Computed values

## SiO2 in P6222
r2SCAN results
remark: doubtful: it includes the strain energy of another functional's geometry
relative energy vs. the P3221 polymorph: 9.64 meV/atom

## beta-quartz germania
PBEsol results
relative energy vs. the P3221 polymorph: 74.18 meV/atom

## Se in Pbam
WC results
remark: doubtful: it includes the strain energy of another functional's geometry
relative energy vs. the P3221 polymorph: 91.45 meV/atom